gaseous SiCl3(O2CH)⁻, doublet, anion of: trichloro(formato)silane by ωB97X-D3(BJ) → minimum center–ligand bond length r(Si–Cl) 2.117 angstrom, longest centre–ligand distance r_max(Si–Cl) 2.263 angstrom, minimum center–ligand bond length r(Si–O) 1.708 angstrom, longest centre–ligand distance r_max(Si–O) 3.825 angstrom, smallest Cl–Si–Cl bond angle 97 degrees, max. bond angle Cl-Si-Cl 159 degrees
gaseous SiCl2(NHMe2)⁻, doublet, in loosely held pieces, anion of: dichloro(dimethylamine)silicon by ωB97X-D3(BJ) → shortest Si–Cl distance 2.170 angstrom, distance between the silicon and nitrogen atoms 1.953 angstrom
gaseous SiCl3(NH2)⁻, doublet, anion of: aminotrichlorosilane by ωB97X-D3(BJ) → minimum center–ligand bond length r(Si–Cl) 2.145 angstrom, longest centre–ligand distance r_max(Si–Cl) 2.272 angstrom, distance between the silicon and nitrogen atoms 1.729 angstrom, smallest Cl–Si–Cl bond angle 97 degrees, max. bond angle Cl-Si-Cl 162 degrees, narrowest Cl–Si–N angle 93 degrees